Simulation summary

SrRaBr4 (space group R-3m), neutral vacant strontium site (Va(Sr)), 24-atom cell by r2SCAN meta-GGA -> theoretical max. energy gap near EF 4.634 eV, theoretical energy gap between occupied and unoccupied states 0.000 eV
Sn6AuPdSb2, (100) slab, about 12 Å thick (on the ordered crystal's own axes) by HSE06 hybrid DFT -> vacuum work function 4.2 eV
HgSrO2 (space group R-3m), (11-20) surface, 11.5 Å film by r2SCAN meta-GGA -> electron affinity 2.1 eV
HfZrSn6S16 (space group Cm) by PET-MAD-S 1.6+D3(BJ) (machine-learned potential) -> V/N 23 Å^3/atom
Ni2TiMgSb2 (space group I-42d), cobalt incorporated on the nickel sublattice (Co(Ni)), 1 in 8 by BEEF-vdW (remark: doubtful: it includes the strain energy of another functional's geometry) -> substitution energy 0.4 eV
Ni8Co3Fe (space group P-31m) by GGA-PBEsol -> elastic stiffness constant C13 128.8 GPa, elastic stiffness constant C33 435.1 GPa, elastic stiffness constant C44 92.00 GPa, max. atomic spin moment ms 2.724 μ_B, Poisson's ratio (Voigt–Reuss–Hill average) 0.297, polycrystalline longitudinal sound velocity 6.370 km s⁻¹
NaBaAgSnSe4 (space group I-4), (100) surface, 7.4 Å film by r²SCAN+SOC -> theoretical band gap 2.0 eV
Sn2GaAs (space group I-42d) by SevenNet-l3i5 (machine-learned potential) -> elastic stiffness constant C44 7.12 GPa, maximum phonon frequency at Γ (simulation cell) 222.7 cm-1, Poisson's ratio (Voigt–Reuss–Hill average) 0.414, calculated Vickers hardness (empirical relation) 1.034 GPa, polycrystalline longitudinal sound velocity 2.964 km s⁻¹, transverse wave speed cT in a polycrystalline solid 1.138 km s⁻¹
akimotoite (MgSiO3) (space group R-3), Ca substituting for Mg, 1 in 8 by GGA-PBEsol -> theoretical max. energy gap near EF 5.801 eV, theoretical energy gap between occupied and unoccupied states 5.801 eV [measured: undoped MgSiO3 (enstatite, Pbca): band gap 8.8 eV (300 K, normal-incidence specular reflectance)]
Cd2SrK2O4 (space group C2/m) by r2SCAN meta-GGA -> electron effective mass 0.47 m_0
NdTlSe2 (space group R-3m), (11-20) surface, 4.2 Å film by PBEsol+SOC (remark: not the ground state) -> vacuum work function 4.4 eV
Ni3Sc2Y, (110) slab, about 9 Å thick, with Hf for the outermost Sc by GGA-PBEsol -> electronic density of states near the Fermi level (within about 0.2 eV) 0.790 states/eV per atom